First-principles data

Formula, Method, Result
Cu Σ7(111) twist grain boundary with P substituted at the tight site, r2SCAN, segregation energy per defect -0.24 eV; boundary energy γ 0.309 J/m²; grain boundary excess volume 0.424 Å
"selenium dopant replacing silicon at site 1 of atomic plane 4 (coordinated by 4 Si) at the interface between silicon and amorphous Ti0.50Si0.50, sample 3", "PET-MAD (a learned potential, unrelaxed)", energy of segregation from the bulk 0.206 eV
"Sb substituting for Si in atomic plane 3 of the interface between amorphous Ti0.50(Si,Ge)0.50 and Si0.5Ge0.5 (site 1, coordinated by 2 Ge and 2 Si, sample 2)", "r2SCAN (VASP, relaxed, spin orbit: False)", energy of segregation from the bulk -0.429 eV; change in electron Schottky barrier height -0.278 eV; dopant-induced volume change 11.5 Å3
"P hopping along Si³⁺-O-Ge(for Si⁴⁺) at a Si(001)/SiO2 interface, model B (across 10: Si-O-Si 138°)", PET-MAD (a learned potential), ΔE of the hop -1.07 eV; migration barrier 0.947 eV
"As migration along the O-Si⁴⁺-O path at a rough Si(001)/SiO2 interface (around site 25, Si-O-Si angles 146° and 135°)", PET-MAD (a learned potential), formation energy (reference: atom in c-Si) 4.70 eV; ΔE of the hop -0.836 eV
oxygen adsorbed on a single atomic layer of titanium on tungsten (110) subjected to +1% strain, "r2SCAN (our DFT code, free layers: 2, layers: 4, spin orbit: False)", oxygen adsorption energy (θ = 1/4 ML) -6.11 eV; ΔWF at 1/4 ML coverage -0.11 eV
chemisorbed oxygen on Th(111) with -3% lattice strain, PET-MAD (a learned potential), "oxygen adsorption energy (θ = 1/4 ML) -6.10 eV; differential O adsorption energy from 1/4 to 1/2 ML -6.28 eV; ΔE_ads(O, 1/2 → 1 ML) -6.18 eV; perpendicular O vibrational frequency at 1/4 ML 362 cm⁻¹"
a Σ5(310) grain boundary in Cu with O in hole 1 and O in hole 2 and C in hole 3, PET-MAD (a learned potential), segregation energy per defect -0.867 eV; boundary energy γ -1.12 J/m²; grain boundary excess volume 1.60 Å